Q: What does ωB97X-D3(BJ) give for the gas-phase protolysis ScCl3 + HN(CH3)2 → Sc(N(CH3)2)Cl2 + HCl?
A: The length of the newly formed Sc–N bond in the first product is 1.93 Å, the Mayer bond index for the Sc-N bond formed in the first product is 1.08, the Sc Hirshfeld charge (first product) is 0.68 e, the interatomic distance R(H-Cl) of the newly created bond in the second product is 1.28 Å and the MBO(H–Cl) for the new bond in the second product is 0.99.